r²SCAN predicts that N impurity at an interstitial site in the Σ75 asymmetric GB of fcc Cu, θ = 52.2°, (3 -4 0)/(2 -11 10) (site ranked 1 of 90 from the most stable by a learned potential, 1.04 solute atoms per nm²) (remark: not checked against measurements) has a binding energy relative to the solute's most stable bulk Cu site, negative when bound of -0.81 eV.